Computed values

* amorphous InGaZnO4 (cooled at 270 K/ps), O atom (neighbours Zn at 1.93 Å (which has 3 O), Zn at 2.02 Å (4 O), In at 2.10 Å (5 O), In at 2.25 Å (6 O); 2.25 Å from the defect) at an O vacancy (charge +2; the missing O was bonded to 1 In and 3 Zn; nearest metals Zn at 1.9 Å, Zn at 2.1 Å, In at 2.6 Å, Zn at 2.9 Å and Ga at 3.3 Å): HSE06 ΔSCF on r2SCAN geometries (remark: not checked against measurements; a learned potential made the glass; includes a lasting rearrangement of the glass; without the cell's charged background, about 0.2 eV higher per unit of positive charge) ΔEB(O 1s) with respect to the pristine-film O average 0.39 eV